Simulation summary

We ran DFT-r2SCAN on β-quartz GeO<sub>2</sub> (space group #180) (remark: doubtful) and found that its relative energy E<sub>rel</sub> (reference: P63/mmc structure) is -59.40 meV/atom. We ran PBE+D3(BJ) on orthorhombic BaH<sub>2</sub> (remark: doubtful: it includes the strain energy of another functional's geometry) and found that its relative energy E<sub>rel</sub> (reference: P63/mmc structure) is -13.67 meV/atom. We ran GFN1-xTB (tight binding) on rhombohedral graphite (C) (space group #166) (initial space group C2/m) and found that its relative energy E<sub>rel</sub> (reference: P63/mmc structure) is 0.37 meV/atom. We ran DFT (LDA) on copper selenide (CuSe) (space group #225) (remark: doubtful: it includes the strain energy of another functional's geometry) and found that its relative energy E<sub>rel</sub> (reference: P63/mmc structure) is 6.80 meV/atom. We ran PBE+D3(BJ) on indium sulfide (InS) (space group #187) and found that its relative energy E<sub>rel</sub> (reference: P63/mmc structure) is -0.89 meV/atom. We ran DFT-r2SCAN on alpha-NaS (space group #189) (remark: doubtful: it includes the strain energy of another functional's geometry) and found that its relative energy E<sub>rel</sub> (reference: P63/mmc structure) is 1.85 meV/atom. We ran DFT-PBEsol on β-CK<sub>2</sub>O<sub>3</sub> (space group #15) and found that its relative energy E<sub>rel</sub> (reference: P63/mmc structure) is -8.70 meV/atom. We ran rev-vdW-DF2 on BN (space group #42) and found that its relative energy E<sub>rel</sub> (reference: P63/mmc structure) is -0.01 meV/atom. We ran AM05 on iron arsenide (FeAs) (space group #225) (remark: not the ground state; doubtful: it includes the strain energy of another functional's geometry) and found that its relative energy E<sub>rel</sub> (reference: P63/mmc structure) is 417.4 meV/atom. When intermetallic CeNiSn (space group #62) (Pnma starting geometry) is calculated with DFT-PBEsol, the relative energy E<sub>rel</sub> (reference: P63/mmc structure) is -63.28 meV/atom. When β-tin Ge (space group I41/amd) is calculated with MACE-MPA-0 (machine-learned potential), the relative energy E<sub>rel</sub> (reference: P63/mmc structure) is 227.3 meV/atom. When low cristobalite (O<sub>2</sub>Si) is calculated with MACE-MPA-0 (machine-learned potential), the relative energy E<sub>rel</sub> (reference: P63/mmc structure) is -11.12 meV/atom. We ran DFT-PBE on rock-salt HfN (remark: doubtful: it includes the strain energy of another functional's geometry) and found that its relative energy E<sub>rel</sub> (reference: P63/mmc structure) is -22.18 meV/atom. When rock-salt CGe is calculated with PET-MAD-S 1.6 (machine-learned potential) (remark: doubtful: it includes the strain energy of another functional's geometry), the relative energy E<sub>rel</sub> (reference: P63/mmc structure) is 472.9 meV/atom. We ran PET-OMat-S (machine-learned potential) on intermetallic TiZn<sub>2</sub> (space group #227) (geometry optimized from trigonal R32) and found that its relative energy E<sub>rel</sub> (reference: P63/mmc structure) is 0.82 meV/atom. We ran optB88-vdW on BP (space group #187) and found that its relative energy E<sub>rel</sub> (reference: P63/mmc structure) is 3.33 meV/atom. When hcp Al (space group P63/mmc) (started as hcp) is calculated with PW91 (remark: doubtful: it includes the strain energy of another functional's geometry), the relative energy E<sub>rel</sub> (reference: P63/mmc structure) is 18.70 meV/atom. When antifluorite Na<sub>2</sub>O is calculated with WC (remark: doubtful: it includes the strain energy of another functional's geometry), the relative energy E<sub>rel</sub> (reference: P63/mmc structure) is -146.9 meV/atom. We ran DFT (LDA) on TiGe (space group P63/mmc) (started as NiAs type) and found that its relative energy E<sub>rel</sub> (reference: P63/mmc structure) is -303.4 meV/atom. When zinc-blende SZn (space group #216) is calculated with DFT (LDA) (remark: doubtful: it includes the strain energy of another functional's geometry), the relative energy E<sub>rel</sub> (reference: P63/mmc structure) is -278.8 meV/atom. We ran PBE+D3 on ε-InSe (space group #187) and found that its relative energy E<sub>rel</sub> (reference: P63/mmc structure) is -0.83 meV/atom. We ran r2SCAN+D3(BJ) on fluorite-type O<sub>2</sub>Sn (space group #225) (remark: doubtful: it includes the strain energy of another functional's geometry) and found that its relative energy E<sub>rel</sub> (reference: P63/mmc structure) is -378.8 meV/atom. When intermetallic PtAg (space group #221) is calculated with DFT-PBE (remark: doubtful: it includes the strain energy of another functional's geometry), the relative energy E<sub>rel</sub> (reference: P63/mmc structure) is 204.1 meV/atom. When SrMg2 (space group I4/mmm) is calculated with PET-OMAD-S (machine-learned potential), the relative energy E<sub>rel</sub> (reference: P63/mmc structure) is 80.51 meV/atom.